Simulation summary

| Crystal | Case | Functional | Remark | Reaction Gibbs energy ΔrG at 25 °C [kJ/mol] |
|---|---|---|---|---|
| H₂O₂ + Sn(OH)(CH₃)₂(OSn(OH)₂(CH₃)) → Sn(OH)(CH₃)₂(OOH) + Sn(OH)₃(CH₃) (in water) | in pure water, 1 M undissociated molecules, continuum solvation only | PBE0-D3(BJ)/SMD//B3LYP-D4 | checked against only a few measurements | 2.1 |
| solution-phase reaction HCl + AlCl₂(PH₂)(H₂O) → PH₃ + AlCl₃(H₂O) (solvent: water) | in pure water, 1 M undissociated molecules, continuum solvation only | PBE0-D3(BJ)/SMD//B3LYP-D4 | checked against only a few measurements | -106.2 |